Calculated properties

HSE06+D3(BJ) gives the O interstitial near the amorphous HfO$_2$/monolayer WS$_2$ interface (depth of 3.7 Å in amorphous HfO$_2$ from interface 2, 2 Hf neighbor(s) in charge state 0, 4 Hf neighbor(s) in charge state -2) (remark: one site in one model; a metastable level; includes a wider rearrangement of the stack; its depth differs with its charge; this method missed its lab check) a (-1/-2) charge transition level above the VBM of monolayer WS$_2$ of 0.10 eV, a (-1/-2) charge transition level relative to the monolayer WS$_2$ CBM, measured downward of 1.97 eV, a (-1/-2) charge transition level above the VBM of amorphous HfO$_2$ of 1.39 eV and a trap depth below the conduction band of amorphous HfO$_2$, -1/-2 transition of 4.16 eV.